First-principles data

formula & symmetry & case & theory & remark & distance from the Pt atom to its nearest neighbour, Te (charge +4) [Å] & distance from the Pt atom to its nearest neighbour, Te (charge +3) [Å] & distance from the Pt atom to its nearest neighbour, Te (charge 0) [Å] \\
\hline
rhombohedral Bi2Te3 & R-3m & interstitial Pt & HSE06 & this charge state isn't settled & 2.74 & 2.75 & 2.56 \\